Calculated properties

Task: estimate the r2SCAN result for Li4MgTeO6 in C2, #5.
Answer: mean Bader charge on lithium atoms 0.90 e, mean Bader charge on magnesium atoms 1.75 e, mean Bader charge on tellurium atoms 3.38 e and mean Bader charge on oxygen atoms -1.46 e

Q: What does HSE06 give for RbCuUSe3 in Cmcm?
A: The calculated smallest direct gap is 2.22 eV.

Q: What does r2SCAN give for Pa2NHSe2 in Ibam, #72?
A: The electronic density of states at the Fermi level N(E_F) is 0.29 per eV per atom.

Q: What does r2SCAN give for La2Y3Mg2 in Cmmm, #65?
A: The plasma frequency ω_p is 2.56 eV, the Fermi velocity v_F (rms) is 2.85 ×10⁵ m/s, the electrical resistivity times electron MFP is 23.3 ×10⁻¹⁶ Ω m², the minimum plasma frequency is 0.83 eV, the maximum plasma frequency is 3.30 eV and the product of resistivity and electron mean free path along the most favourable axis is 14.5 ×10⁻¹⁶ Ω m².